Computed values

[BEEF-vdW on rev-vdW-DF2 geometries] adsorbate-free MgO(100), ordered monolayer of the amine C6H7N (R-NH2 → RNH2*, R = phenyl) (remark: this kind of calculation missed its lab check; at one density or more, not every molecule is bonded to the surface): packing density with the lowest energy per molecule among 3.25, 3.79 and 4.55 = 3.25 molecules/nm²
[optB88-vdW on rev-vdW-DF2 geometries] bare RuAl(110), ordered monolayer of the carboxylic acid C13H23F3O2 (R-COOH → RCOO* + ½ H2, R = 12,12,12-trifluorododecyl) (remark: this kind of calculation missed its lab check; r2SCAN+rVV10's magnetism here may be an artefact): energetically most favourable coverage on a per-molecule basis, of 3.19 and 3.99 = 3.99 molecules/nm²
[optB88-vdW on rev-vdW-DF2 geometries] bare (1-102) surface of α-Al2O3, ordered monolayer of the phosphonic acid C4H11O3P (R-PO(OH)2 → RPO3H* + H*, R = butyl, H* on a surface anion) (remark: this kind of calculation missed its lab check; at one density or more, protons moved, so the layer isn't quite the equation's product): energetically most favourable coverage on a per-molecule basis, of 2.74 and 4.11 = 2.74 molecules/nm²
[rev-vdW-DF2] Si(110), with one H on each top Si atom, ordered monolayer of the alkene C14H28 (Si-H* + R-CH=CH2 → Si-CH2CH2R*, R = dodecyl) (remark: this kind of calculation missed its lab check): energetically most favourable coverage on a per-molecule basis, of 3.19 and 4.79 = 4.79 molecules/nm²
[BEEF-vdW on rev-vdW-DF2 geometries] clean Ti(0001), ordered monolayer of the thiol C6H6S (R-SH → RS* + ½ H2, R = phenyl) (remark: this kind of calculation missed its lab check; r2SCAN+rVV10's magnetism here may be an artefact; at one density or more, a ring has leant over, and binds through its carbons; at one density or more, without spin, though the layer may be magnetic; at one density or more, a packing with broken molecules is lower, so the layer may not last): packing density with the lowest energy per molecule among 3.37, 3.85 and 4.49 = 3.85 molecules/nm²
[BEEF-vdW on rev-vdW-DF2 geometries] bare Al(111), ordered monolayer of the alkyne C14H26 (R-C≡CH → RCC* + ½ H2, R = dodecyl) (remark: this kind of calculation missed its lab check): packing density with the lowest energy per molecule among 3.63, 4.15 and 4.84 = 3.63 molecules/nm²
[BEEF-vdW on rev-vdW-DF2 geometries] bare Co(0001), ordered monolayer of the phosphonic acid C6H6F9O3P (R-PO(OH)2 → RPO3H* + ½ H2, R = 1H,1H,2H,2H-perfluorohexyl) (remark: this kind of calculation missed its lab check): packing density with the lowest energy per molecule among 2.72, 3.17 and 3.81 = 3.81 molecules/nm²
[BEEF-vdW on rev-vdW-DF2 geometries] bare m-ZrO2(001) surface, ordered monolayer of the carboxylic acid C9H18O2 (R-COOH → RCOO* + H*, R = octyl, H* on a surface anion) (remark: this kind of calculation missed its lab check; at one density or more, includes a rearrangement of the surface): energetically most favourable coverage on a per-molecule basis, of 2.48 and 3.73 = 2.48 molecules/nm²
[rev-vdW-DF2] 4H-polytype SiC(0001) with every topmost Si atom bearing one OH, ordered monolayer of the aminosilane C14H16F17NSi (O-H* + R-SiMe2(NMe2) → O-SiMe2R* + HNMe2, R = 1H,1H,2H,2H-perfluorodecyl) (remark: this kind of calculation missed its lab check; on the hexagonally stacked one of this polytype's two terraces; at one density or more, the reference surface relaxed to a lower form): packing density with the lowest energy per molecule among 2.04, 2.44 and 3.05 = 2.04 molecules/nm²
[rev-vdW-DF2] bare tetragonal SrTiO3(001), SrO-ended, ordered monolayer of the alcohol C12H26O (R-OH → RO* + H*, R = dodecyl, H* on a surface anion) (remark: this kind of calculation missed its lab check): energetically most favourable coverage on a per-molecule basis, of 3.3 and 4.95 = 3.30 molecules/nm²
[BEEF-vdW on rev-vdW-DF2 geometries] adsorbate-free hexagonal-phase La2O3(0001), ordered monolayer of the carboxylic acid C13H26O2 (R-COOH → RCOO* + H*, R = dodecyl, H* on a surface anion) (remark: this kind of calculation missed its lab check; at one density or more, includes a rearrangement of the surface): packing density with the lowest energy per molecule among 2.99, 3.74 and 4.99 = 2.99 molecules/nm²
[r2SCAN+rVV10 on rev-vdW-DF2 geometries] clean Au(111), ordered monolayer of the carboxylic acid C12H24O2 (R-COOH → RCOO* + ½ H2, R = undecyl) (remark: this kind of calculation missed its lab check; without the herringbone reconstruction): packing density with the lowest energy per molecule among 3.92, 4.58 and 5.49 = 5.49 molecules/nm²
[rev-vdW-DF2] adsorbate-free AlN(10-10), ordered monolayer of the thiol C12H23F3S (R-SH → RS* + H*, R = 12,12,12-trifluorododecyl, H* on a surface anion) (remark: this kind of calculation missed its lab check): packing density with the lowest energy per molecule among 2.59, 3.24 and 4.32 = 3.24 molecules/nm²
[optB88-vdW on rev-vdW-DF2 geometries] clean Ru(10-10), ordered monolayer of the amine C4H11N (R-NH2 → RNH2*, R = butyl) (remark: this kind of calculation missed its lab check): energetically most favourable coverage on a per-molecule basis, of 3.49 and 4.36 = 3.49 molecules/nm²